Calculations on CuGa3P2Se2 in P-4m2, #115 with the study of doping limits (r2SCAN, against HSE06's band edges) yield an n-type Fermi-level pinning position below the conduction band edge of 0.68 eV, a VBM-referenced Fermi energy at the hole-doping limit of -0.02 eV and a lesser of the p-type doping limit above EV and the n-type doping limit below EC of -0.02 eV.
Calculations on YGa3N4 in Cm, #8 with the study of doping limits (r2SCAN, against HSE06's band edges) yield an n-type Fermi-level pinning position below the conduction band edge of -1.10 eV, a VBM-referenced Fermi energy at the hole-doping limit of 1.05 eV and a larger of the n-type and p-type doping limits of 1.05 eV.
Calculations on CdIn2SnAs4 in I-42m, #121 with the study of doping limits (r2SCAN+rVV10, against HSE06's band edges) yield an n-type Fermi-level pinning position below the conduction band edge of -0.55 eV and a VBM-referenced Fermi energy at the hole-doping limit of 0.18 eV.
Calculations on TbCoSc6I12 in R-3 with the study of doping limits (r2SCAN+rVV10, against HSE06's band edges) yield an n-type Fermi-level pinning position below the conduction band edge of -0.261 eV.
With the study of doping limits (r2SCAN+rVV10, against HSE06's band edges), we obtain for chalcopyrite zinc silicon arsenide an n-type Fermi-level pinning position below the conduction band edge of 0.39 eV, a VBM-referenced Fermi energy at the hole-doping limit of -0.40 eV and a lesser of the p-type doping limit above EV and the n-type doping limit below EC of -0.40 eV.
With the study of doping limits (r2SCAN+rVV10, against HSE06's band edges), we obtain for BeSnP2 in I-42d an n-type Fermi-level pinning position below the conduction band edge of -0.01 eV and a VBM-referenced Fermi energy at the hole-doping limit of -0.10 eV.
With the study of doping limits (r2SCAN, against HSE06's band edges), we obtain for CdTi2O5 in Cmcm, #63 an n-type Fermi-level pinning position below the conduction band edge of 0.64 eV and a VBM-referenced Fermi energy at the hole-doping limit of 2.32 eV.
With the study of doping limits (r2SCAN, against HSE06's band edges), we obtain for BiInO4 in Cmmm an n-type Fermi-level pinning position below the conduction band edge of -1.86 eV and a VBM-referenced Fermi energy at the hole-doping limit of 1.58 eV.
Calculations on CdInSbTe in R3m with the study of doping limits (r2SCAN+rVV10, against HSE06's band edges) yield an n-type Fermi-level pinning position below the conduction band edge of -0.26 eV, a VBM-referenced Fermi energy at the hole-doping limit of 0.03 eV and a larger of the n-type and p-type doping limits of 0.03 eV.
Calculations on Zn3Al2S6 in R3, #146 with the study of doping limits (r2SCAN+rVV10, against HSE06's band edges) yield an n-type Fermi-level pinning position below the conduction band edge of 1.21 eV and a VBM-referenced Fermi energy at the hole-doping limit of 0.92 eV.
Calculations on Ba2Sn3O8 in C2/m, #12 with the study of doping limits (r2SCAN, against HSE06's band edges) yield an n-type Fermi-level pinning position below the conduction band edge of -0.51 eV and a VBM-referenced Fermi energy at the hole-doping limit of 0.99 eV.
Calculations on Cu2GaBSe4 in I-4, #82 with the study of doping limits (r2SCAN+rVV10, against HSE06's band edges) yield an n-type Fermi-level pinning position below the conduction band edge of 1.47 eV, a VBM-referenced Fermi energy at the hole-doping limit of -0.46 eV and a lesser of the p-type doping limit above EV and the n-type doping limit below EC of -0.46 eV.
With the study of doping limits (r2SCAN, against HSE06's band edges), we obtain for La2B4O9 in P-1, #2 an n-type Fermi-level pinning position below the conduction band edge of 1.60 eV.
Calculations on Fe3Se4S2 in Pm with the study of doping limits (r2SCAN, against HSE06's band edges) yield an n-type Fermi-level pinning position below the conduction band edge of 0.213 eV and a VBM-referenced Fermi energy at the hole-doping limit of 0.34 eV.
With the study of doping limits (r2SCAN+rVV10, against HSE06's band edges), we obtain for Cd2Sn2SbAs3 in C2 an n-type Fermi-level pinning position below the conduction band edge of -0.67 eV and a VBM-referenced Fermi energy at the hole-doping limit of -0.06 eV.
Calculations on ordered ZnTe0.5S0.5 in Cm, #8 with the study of doping limits (r2SCAN, against HSE06's band edges) yield an n-type Fermi-level pinning position below the conduction band edge of 0.12 eV, a VBM-referenced Fermi energy at the hole-doping limit of -0.60 eV and a lesser of the p-type doping limit above EV and the n-type doping limit below EC of -0.60 eV.
With the study of doping limits (r2SCAN, against HSE06's band edges), we obtain for magnesium sesquicarbide (Mg2C3) in C2/m, #12 an n-type Fermi-level pinning position below the conduction band edge of 0.11 eV and a VBM-referenced Fermi energy at the hole-doping limit of 0.32 eV.
With the study of doping limits (r2SCAN+rVV10, against HSE06's band edges), we obtain for Mg2Zn2Te3Se in C2 an n-type Fermi-level pinning position below the conduction band edge of 0.255 eV and a VBM-referenced Fermi energy at the hole-doping limit of 0.02 eV.
With the study of doping limits (r2SCAN, against HSE06's band edges), we obtain for Si2BP in I-42d, #122 an n-type Fermi-level pinning position below the conduction band edge of -0.83 eV, a VBM-referenced Fermi energy at the hole-doping limit of 0.12 eV and a larger of the n-type and p-type doping limits of 0.12 eV.
Calculations on tetraindium tritelluride (In4Te3) in Pnnm, #58 with the study of doping limits (r2SCAN+rVV10, against HSE06's band edges) yield an n-type Fermi-level pinning position below the conduction band edge of -0.045 eV and a VBM-referenced Fermi energy at the hole-doping limit of 0.09 eV.
With the study of doping limits (r2SCAN, against HSE06's band edges), we obtain for Tl3Al13S21 in Cm, #8 an n-type Fermi-level pinning position below the conduction band edge of 1.20 eV and a VBM-referenced Fermi energy at the hole-doping limit of 0.43 eV.
With the study of doping limits (r2SCAN, against HSE06's band edges), we obtain for SmCuO2 in R-3m an n-type Fermi-level pinning position below the conduction band edge of 1.23 eV and a VBM-referenced Fermi energy at the hole-doping limit of 0.24 eV.
Calculations on LiGe3SbTe5 in R3m, #160 with the study of doping limits (r2SCAN+rVV10, against HSE06's band edges) yield an n-type Fermi-level pinning position below the conduction band edge of 0.95 eV and a VBM-referenced Fermi energy at the hole-doping limit of 0.21 eV.
With the study of doping limits (r2SCAN+rVV10, against HSE06's band edges), we obtain for Dy2Se2S in Immm, #71 an n-type Fermi-level pinning position below the conduction band edge of -1.05 eV and a VBM-referenced Fermi energy at the hole-doping limit of 0.69 eV.
With the study of doping limits (r2SCAN, against HSE06's band edges), we obtain for ZnAlPSe in R3m an n-type Fermi-level pinning position below the conduction band edge of 0.575 eV and a VBM-referenced Fermi energy at the hole-doping limit of 0.65 eV.
With the study of doping limits (r2SCAN+rVV10, against HSE06's band edges), we obtain for Nd2SiI2 in R-3m an n-type Fermi-level pinning position below the conduction band edge of -1.54 eV and a VBM-referenced Fermi energy at the hole-doping limit of 0.34 eV.
Calculations on Cs2NaSbCl6 double perovskite in Fm-3m with the study of doping limits (r2SCAN+rVV10, against HSE06's band edges) yield an n-type Fermi-level pinning position below the conduction band edge of 2.08 eV.
With the study of doping limits (r2SCAN+rVV10, against HSE06's band edges), we obtain for MgInGaTe4 in I-4 an n-type Fermi-level pinning position below the conduction band edge of 0.66 eV and a VBM-referenced Fermi energy at the hole-doping limit of 0.74 eV.
Calculations on BaCu2GeS4 in P3121, #152 with the study of doping limits (r2SCAN, against HSE06's band edges) yield an n-type Fermi-level pinning position below the conduction band edge of 1.04 eV, a VBM-referenced Fermi energy at the hole-doping limit of 0.16 eV and a lesser of the p-type doping limit above EV and the n-type doping limit below EC of 0.16 eV.
With the study of doping limits (r2SCAN, against HSE06's band edges), we obtain for Li2SrP2 in I4/mmm, #139 an n-type Fermi-level pinning position below the conduction band edge of -0.261 eV and a VBM-referenced Fermi energy at the hole-doping limit of -1.25 eV.
With the study of doping limits (r2SCAN+rVV10, against HSE06's band edges), we obtain for CuIn3P2Te2 in P-4m2, #115 an n-type Fermi-level pinning position below the conduction band edge of 0.10 eV, a VBM-referenced Fermi energy at the hole-doping limit of 0.06 eV and a lesser of the p-type doping limit above EV and the n-type doping limit below EC of 0.06 eV.
With the study of doping limits (r2SCAN, against HSE06's band edges), we obtain for YWN3 in C2/c an n-type Fermi-level pinning position below the conduction band edge of -0.24 eV, a VBM-referenced Fermi energy at the hole-doping limit of 1.44 eV and a lesser of the p-type doping limit above EV and the n-type doping limit below EC of -0.24 eV.